DFT results

Crystal & System & Theory & Remark & Quadrupole coupling C_Q of ¹⁷O [MHz] \\
\hline
amorphous InGaZnO4 & O atom (bonded to 2 In and 1 Ga; 3.65 Å from the defect) at interstitial H (charge +1; as a hydroxyl; nearest metals Ga at 2.5 Å, In at 2.6 Å, In at 2.8 Å, Zn at 2.8 Å and Ga at 2.8 Å) & HSE06 on r2SCAN geometries & such values missed their lab check; a learned potential made the glass & 5.30 \\